compound & symmetry & system & functional & remark & result \\
\hline
Hf6Be23 & #225 & - & r²SCAN & the magnetic order is undecided & magnetic moment 0.04 μB/atom \\
La2ZnSiO6 & #148 & - & r²SCAN & - & theoretical band gap 4.63 eV \\
NbPdZn2 & #225 & compare: mixture & GGA-PBEsol & - & volume in PBEsol 14.60 Å³ per atom; formation energy in PBEsol -0.137 eV per atom; largest moment on an atom in PBEsol 0.00 μB \\
Lu2Zn3P4 & #194 & - & r²SCAN & - & formation energy -0.95 eV/atom \\